Calculated properties

Calculations on a Zn atom (bonded to 4 O; 2.86 Å from the defect) at an O vacancy holding one H (charge -1; as H on metal; the missing O was bonded to 3 In and 1 Zn; nearest metals In at 2.1 Å, Zn at 2.3 Å, In at 2.5 Å, In at 2.8 Å and Ga at 3.0 Å) in a-InGaZnO4 with r2SCAN (remark: not checked against measurements; a learned potential made the glass; it may ionize in a larger cell; metals trap two of the electrons, and in HSE06 such forms are almost never as stable as charge +1; includes a lasting rearrangement of the glass; without the cell's charged background, about 0.2 eV higher per unit of positive charge; with the core hole its sign may differ) yield a Zn 1s binding energy shift in the initial-state approximation, relative to the Zn mean in the pristine film of 0.66 eV and a change in the atom's initial-state Zn 1s binding energy on introducing the defect of 0.27 eV.